| formula | space group | functional | remark | CBM effective mass [m_e] |
|---|---|---|---|---|
| tetragonal AuBGeO4 | I-4 | HLE17 | - | 0.41 |
| trigonal BiTeF | P3m1 | vdW-DF3-opt2 | doubtful | 0.17 |
| ZnSc2SnN4 | I-4 | HISS | - | 0.52 |
| monoclinic Sc3H2FBr3I3 | Cm | r2SCAN+D3(BJ) | doubtful | 2.07 |
| monoclinic ordered ZnSe0.6S0.2Te0.2 | Cm | DFT (r2SCAN) | - | 0.13 |
| rhombohedral CuGaC4PN3 | R3m | r2SCAN+D3(BJ)-ATM | doubtful | 1.95 |
| rhombohedral ordered LaIn0.5Ga0.5O3 | R-3 | TASK | - | 0.57 |
| monoclinic MgZn5SSe5 | Cm | DFT-PBEsol | - | 0.10 |
| tetragonal AgPbTeF | P4/nmm | rev-vdW-DF2 | doubtful | 0.28 |
| rhombohedral ordered Mg0.8Hg0.2S0.4Se0.6 | R3m | DFT (r2SCAN) | - | 0.19 |
| tetragonal cadmium hafnium nitride CdHfN2 | I41/amd | r2SCAN+rVV10 | - | 0.23 |
| RbLiCl2 | P4/nmm | DFT (r2SCAN) | - | 0.44 |
| orthorhombic Rb2NaAgTiSe4 | C222 | optB88-vdW | - | 1.36 |
| rhombohedral ZnIn4P4Se | R3m | DFT-PBEsol | - | 0.05 |
| rhombohedral manganese hafnium fluoride MnHfF6 | R-3 | DFT-PBEsol | doubtful | 2.06 |
| trigonal Zr3PtS4Se4 | P3m1 | rVV10 | - | 0.52 |
| tetragonal ordered YOCl0.5I0.5 | P4mm | DFT (r2SCAN) | doubtful | 2.06 |
| triclinic H2InBr5 | P1 | HSE06+D3(BJ) | - | 0.61 |
| orthorhombic Be2PN3 | Cmc21 | DFT (r2SCAN) | - | 0.56 |
| monoclinic magnesium zirconium oxide Mg2ZrO4 | C2/m | PBEsol+U | - | 0.77 |
| cubic calcium aluminum tantalum oxide Ca2AlTaO6 | Fm-3m | DFT (LDA) | - | 0.69 |
| VNbO5 | P4/nmm | vdW-DF2 | doubtful | 1.60 |
| cubic FrCs3At4 | Im-3m | DFT (r2SCAN) | - | 0.24 |
| tetragonal Rb2PoI6 | I4/m | SG4 | - | 0.47 |